Task: estimate the rev-vdW-DF2 on r2SCAN+rVV10 geometries result for single Rh atom on freestanding 1T-PtSe$_{2}$ monolayer with two Se vacancies at nearest sites on opposite faces (remark: the same calculation in r2SCAN+rVV10 missed its lab check).
Answer: saddle-point energy for passing through, measured from the free-atom limit -3.77 eV and energy change from an adatom on the pristine sheet to the transition state for crossing the sheet -0.43 eV

Task: estimate the RPBE on rescaled rev-vdW-DF2 geometries result for Si-terminated IrSi(011) with one Ir atom 0.6 Å below the surface replaced by Ge (off-site relaxation of Ge, indices for a cell with b < a < c) (remark: the same calculation in rev-vdW-DF2 missed its lab check on pure metals; metastable, as the impurity lies lower away from the site).
Answer: substitution energy of Ge for Ir relative to bulk Ge and bulk Ir 0.75 eV

Task: estimate the r2SCAN+rVV10 result for monoclinic (P21/c) ZrO2 with Sm on 18.8% of the cation sites and compensating vacancies on 4.69% of the O sites (stress-free, one quasi-random Zr26Sm6O61 cell).
Answer: average effective coordination number of Sm 6.6, mean bond length of samarium atoms 2.338 Å, average effective coordination number of Zr 6.4, mean bond length of zirconium atoms 2.134 Å, average effective coordination number of O 3.3 and mean bond length of oxygen atoms 2.157 Å

Q: What does ωB97M-V/SMD//B3LYP-D4 give for the rupture of the silicon–chlorine bond in Si(OSiH$_{3}$)$_{2}$(OH)-Cl (a molecular model of SiO$_{2}$ with residual chlorine) by the OH⁻ ion in aqueous medium (3 additional explicit water molecules, 1 M etchant, direct pathway without adduct formation) (remark: this method missed its lab check)?
A: The electronic energy ΔE of the prereaction complex referenced to the free reactants is -99.5 kJ/mol, the electronic energy of the transition state relative to the separated reactants (Si-O forms, Si-Cl breaks and 3 H transfers) is -63.9 kJ/mol and the electronic energy of the post-reactive complex measured from the reactants at infinite separation is -196.3 kJ/mol.

Q: What does DD-RSH-CAM give for a zinc atom occupying an antimony lattice site (ZnSb) in orthorhombic antimony selenide (Wyckoff 4c, CN = 6 (Se), d$_{avg}$ = 2.95 Å) (remark: this method missed its lab check)?
A: The (+1/−1) defect level above the top of the valence band is 0.36 eV and the (+1/−1) defect level below the bottom of the conduction band is 1.05 eV.

Q: What does r2SCAN + harmonic transition-state theory give for an N dangling bond (backed by two Si) near the interface of nitrided SiO2 on Si0.75Ge0.25(110) strained to Si (0.3 Å into the amorphous SiO2 from interface 2, total charge +1, reaction: N-H → bare N + H in a nearby bond) (remark: one path at one site in one model; the atom ends bonded to another, not bare; the bonds that change differ from those named; a carrier stays in the bands, so the reacting atoms have another charge; only H's modes are counted; no tunnelling; not checked against measurements)?
A: The factor by which the reverse reaction is faster with hydrogen than with deuterium at 125 °C is 2.1 and the factor by which the reverse reaction is faster with hydrogen than with deuterium at 400 °C is 1.7.

Q: What does scalar-relativistic CCSD(T) give for the Ar + Ni system (two neutral atoms in free space) (lowest-energy state found, with respect to the isolated atoms) (remark: not checked against measurements)?
A: The pair potential V(r) at r = 1.1 Å is 40.64 eV, the pair potential V(r) at r = 1.2 Å is 26.04 eV, the pair potential V(r) at r = 1.3 Å is 16.46 eV, the pair potential V(r) at r = 1.4 Å is 10.25 eV, the pair potential V(r) at r = 1.5 Å is 6.322 eV and the pair potential V(r) at r = 1.6 Å is 3.939 eV.

Task: estimate the r2SCAN+rVV10 result for NH$_{3}$/Cl/Si$_{0.5}$Ge$_{0.5}$(100)-(2×1) with 1 ML Cl, i.e. one Cl per surface dimer atom (non-dissociative adsorption, θ = 0.82 nm⁻²) (remark: one random arrangement of the alloy).
Answer: E$_{def}$(surface) 0.57 eV, deformation energy of the adsorbate 0.00 eV, interaction energy between the deformed adsorbate and the deformed surface -1.10 eV, E$_{ads}$,nl (nonlocal dispersion part of the adsorption energy) -0.20 eV, ΔZPVE upon adsorption 0.13 eV and ω$_{max}$ of the adsorbate (harmonic) 3464 cm⁻¹